Pb₃CSe [P3m1], 2D sheet, 2 layers / LDA (VWN) / electronic density of states near the Fermi level (within about 0.2 eV): 0.420 states/eV per atom
WMoB4 [R3m] / DFT-PBEsol / electronic density of states near the Fermi level (within about 0.4 eV): 0.278 states/eV per atom